Simulation summary

Within PBEsol on r²SCAN+rVV10 geometries, a substrate-free Hf$_{0.5}$Zr$_{0.5}$O$_{2}$ film with a thickness of 6 cation layers, cut parallel to the (111) plane of the polar Pca21 crystal (polar axis c, Hf and Zr in alternate planes, with 1 × (OH⁻ added on the positive face and H⁺ added on the negative face), doped with 1 Ti for Hf per 45 Å² cell, dopants in the outermost cation layer at the polarization's positive face) (remark: the same calculation in r2SCAN+rVV10 missed its lab check) is found to have a Ti segregation energy relative to the film centre (negative if favourable) of -0.354 eV per Ti.